Calculated properties

At the r2SCAN+rVV10 level, GaInS3 in R3m (orbitals: Ga In S) shows an exfoliation energy of 21.7 meV/Å², a share of Ga s at the top of a free layer's filled states of 0.0 %, a share of Ga p at the top of a free layer's filled states of 0.0 %, a share of In s at the top of a free layer's filled states of 0.0 %, a share of In p at the top of a free layer's filled states of 4 % and a share of S s at the top of a free layer's filled states of 0.0 %.

At the vdW-DF3-opt2 level, tantalum trisulfide in P2_1/m shows an exfoliation energy of 28.1 meV/Å².

At the r2SCAN+rVV10 level, BNbS in P-3m1 shows an exfoliation energy of 24.0 meV/Å².

According to r2SCAN+rVV10, ClO7TaW in P-1 has an exfoliation energy of 21.0 meV/Å².

According to r2SCAN+rVV10, HgI2O2Pb2 in C2/m has an exfoliation energy of 24.7 meV/Å².

At the r2SCAN+rVV10 level, 2H-SnS2 in P-3m1 shows an exfoliation energy of 15.9 meV/Å².

At the r2SCAN+D4 level, thorium nitride iodide in P4/nmm shows an exfoliation energy of 13.2 meV/Å².

At the r2SCAN+D4 level, ClGe2 in P-3m1 shows an exfoliation energy of 8.8 meV/Å².